First-principles data

| crystal | case | method | remark | Ti 2p3/2 chemical shift referenced to the substrate's own Ti 2p3/2 line [eV] | Ti 2p3/2 initial-state shift vs. the substrate line [eV] | Ti 2p3/2 core-level shift from the substrate line (final-state part only) [eV] |
|---|---|---|---|---|---|---|
| bare TiN(100) | surface Ti atom (bonded to H and 5 N; 0.1 Å above the adsorbate-free surface's top heavy atom; one of 2 alike) beside the adsorbed product of the step H2 → H* + H* (H2 dissociates at a bond to H), coverage 0.86 per nm² | r2SCAN ΔSCF on r2SCAN+rVV10 geometries | its lab check passed, but had no case like this; the product may have lower forms | 0.28 | 0.18 | 0.10 |